According to PBEsol, an ultrathin sheet of Ga₆Te₂SSe₃ (remark: doubtful: the cell and its end members may not have kept one structure) has an enthalpy of mixing from the two-dimensional end members Ga₂TeSe and Ga₂SSe of the same structure type of -10.07 meV atom⁻¹.

According to r2SCAN, an ultrathin sheet of Ga₆TeS₂Se₃ (remark: doubtful: the cell and its end members may not have kept one structure) has an enthalpy of mixing from the two-dimensional end members Ga₂TeSe and Ga₂SSe of the same structure type of -10.61 meV atom⁻¹.